Calculated properties

| crystal | symmetry | system | functional | remark | result |
|---|---|---|---|---|---|
| fluorine incorporated in place of oxygen in an amorphous oxide of In, Ga and Zn in the atomic ratio 5:1:3 | - | - | DD-PBE0 | a learned potential made the glass; not checked against measurements; some sites trap no further electrons; some of its traps are shallow in r2SCAN, and may ionise in a larger cell | standard deviation over sites of the transition level (+1/-1) 0.26 eV |
| TiN(111), with a full layer of NH in the places of the next N | - | surface N atom (bonded to H and 3 Ti, and to Al of the adsorbate; 0.2 Å above the adsorbate-free surface's top heavy atom) beside the adsorbed product of the step N-H* + AlMe2(OiPr) → N-AlMe(OiPr)* + CH4, coverage 1.08 per nm² | r2SCAN+rVV10 | an idealized termination; the product may have lower forms | bond length N-H 1.02 Å; shortest bond length N-Ti 2.10 Å; longest bond length N-Ti 2.31 Å; bond length N-Al (to the adsorbate) 2.00 Å |
| monoclinic Al₇BN₈ | Cm | Mn incorporated on the Al sublattice, ordered alloy, Wyckoff position 4b, coordinated by 4 N at an average distance of 1.90 Å | DD-RSH-CAM | less sure for a partly filled d or f shell; this method missed its lab check | transition level above valence band (+2/+1) 0.95 eV; transition level below conduction band (+2/+1) 4.94 eV; transition level above valence band (+1/0) 1.45 eV; transition level below conduction band (+1/0) 4.44 eV; transition level above valence band (0/-1) 2.27 eV; transition level below conduction band (0/-1) 3.63 eV |
| α-quartz GeO₂ | - | vacancy–F complex (V_Ge–F_O), charge state -1 | r2SCAN | - | Bader charge of O (one atom 4.7 Å from the defect's centre) -1.27 e; Bader charge of O (one atom 4.8 Å from the defect's centre) -1.26 e; Bader charge of O (one atom 6.1 Å from the defect's centre) -1.25 e |
| near-interface In_P in the Al₂O₃/In-terminated InP(001) system | - | 4.7 Å into the InP from interface 2, the lower cation-terminated (001) face of InP against Al2O3, at a site bonded to 4 In, Fermi level at the VBM of InP, against tetragonal In and black P | r2SCAN | one site in one model; includes a wider rearrangement of the stack; not converged with the cell's size; not checked against measurements | formation energy (charge +4) 1.87 eV; formation energy (charge +3) 1.90 eV |
| H/InN(000-1) | - | reaction NH2(g) + H* → NH3(g) (abstraction by a radical) at a surface N atom, H on 3 of every 4 surface atoms, 1.30 nm² slab cell | r2SCAN+rVV10 | this method missed its lab check on barriers; the barrier may be largely the molecule's release from another site | activation barrier (from the adsorbed state) 0.59 eV; transition-state energy (relative to the separated reactants) -0.09 eV; reverse barrier (from the adsorbed products) 0.47 eV |
| amorphous In-Ga mixed oxide with a molar In-to-Ga ratio of 2:1 | - | In atom (bonded to 5 O; to 6 O without the defect; 2.87 Å from the defect) at interstitial H (charge -1; as a hydroxyl; nearest metals In at 2.6 Å, In at 2.6 Å, In at 2.6 Å, Ga at 2.8 Å and In at 2.9 Å) | LAK on r2SCAN geometries | such values missed their lab check, which had only other elements; a learned potential made the glass; it may ionize in a larger cell; metals trap two of the electrons, and in HSE06 such forms are almost never as stable as charge +1 | quadrupole coupling C_Q of ¹¹⁵In 240 MHz |
| bare Ru(0001) | - | band of the Ru-C stretch of CH bonded to two C and Ru (mixed with the skeletal bend at CH bonded to two C and Ru; the lower in wavenumber of 2 such; 2 modes per cell) at the reacting site after the step RuCp2 → Ru(C5H5)* + C5H5*, 1.0 nm² cell | PBEsol | such values missed their lab check in r2SCAN+rVV10; the product may have lower forms | harmonic wavenumber (intensity-weighted mean) 312 cm-1 |
| clean Cu(111) surface | - | C atom (in C6H6N; bonded to H and 2 C, and to Cu of the surface) of the adsorbed product of the step aniline → NHPh* + H* (aniline dissociates at a bond to H), 1.14 nm⁻² coverage | r2SCAN ΔSCF on r2SCAN+rVV10 geometries | not checked against measurements; the product may have lower forms | core-level C 1s binding-energy shift (relative to C bonded to H and 2 C in gaseous aniline, C-C 1.39 to 1.40 Å, after adding the adsorbate-free surface's work function) -0.74 eV; initial-state part of the C 1s shift (relative to C bonded to H and 2 C in gaseous aniline, C-C 1.39 to 1.40 Å, after adding the adsorbate-free surface's work function) 1.71 eV; final-state (screening) part of the C 1s shift (relative to C bonded to H and 2 C in gaseous aniline, C-C 1.39 to 1.40 Å, after adding the adsorbate-free surface's work function) -2.45 eV |
| amorphous In-Zn mixed oxide with a molar In-to-Zn ratio of 1:1 | - | Zn atom (bonded to 4 O; 3.54 Å from the defect) at interstitial H (charge -1; as a hydroxyl; nearest metals Zn at 2.5 Å, Zn at 2.5 Å, In at 2.6 Å, In at 2.9 Å and In at 3.1 Å) | r2SCAN | not checked against measurements; a learned potential made the glass; it may ionize in a larger cell; metals trap two of the electrons, and in HSE06 such forms are almost never as stable as charge +1; includes a lasting rearrangement of the glass; without the cell's charged background, about 0.2 eV higher per unit of positive charge; with the core hole its sign may differ | initial-state Zn 1s binding-energy shift (relative to its element's mean in the defect-free film) 0.07 eV; initial-state Zn 1s binding-energy shift (relative to the same atom without the defect) -0.01 eV |
| reaction AlH3(N(CH3)3)* → AlH3* + N(CH3)3* on Al/Sc-terminated Al3Sc(111) precovered with 2.5 (MeCp) per nm² | - | in-plane cell area 2.03 nm² | rev-vdW-DF2 | the surface itself rearranges; the layer rearranges into a higher form than its reference, and a lower one may exist; may include a further rebuilding of the surface | Al-N distance in the transition state (breaking bond) 2.83 Å; magnitude of the transition state's imaginary frequency (rigid slab) 37 cm-1; net Bader charge on the adsorbate in the transition state -0.48 e; zero-point correction to the forward barrier -0.06 eV |
| reaction Sn(CH₃)₄(g) + Si₂H₆(g) → Sn(SiH₃)(CH₃)₃(g) + SiH₃CH₃(g) | - | - | transition-state theory with Eckart tunneling on CCSD(T)//ωB97X-D3(BJ) | not checked against measurements; its basis overbinds saddles with such heavy atoms, so the barrier is probably too low | log10 of the rate constant in cm³ molecule⁻¹ s⁻¹ (100 °C, high-pressure limit) -55.1; log10 of the rate constant in cm³ molecule⁻¹ s⁻¹ (200 °C, high-pressure limit) -46.5; log10 of the rate constant in cm³ molecule⁻¹ s⁻¹ (300 °C, high-pressure limit) -40.9; log10 of the rate constant in cm³ molecule⁻¹ s⁻¹ (400 °C, high-pressure limit) -37.0 |